First-principles data

formula; case; functional; remark; relative energy of the product (separated reactants = 0) [eV]
(111) surface of silicon with every outermost atom terminated by a single hydrogen atom; "etch step (*Si)2SiI2 + HI(g) → (*Si)SiI3 + *SiH (HI breaking the Si-Si back bond; once the site has reacted with 1 HI), simulation box with 1.15 nm² in-plane area"; RPBE//r2SCAN+rVV10; "not checked against measurements; other bonds change too"; 1.56